Simulation summary

crystal & case & functional & remark & lowest segregation energy E_seg,min with respect to the most stable solute site in bulk Ru (negative if bound) [eV] \\
\hline
Ti at the (11-24)[1-100] symmetric tilt grain boundary in hcp Ru & 1.55 solute atoms per nm² & PBEsol & the same calculation in r2SCAN missed its lab check & -0.42 \\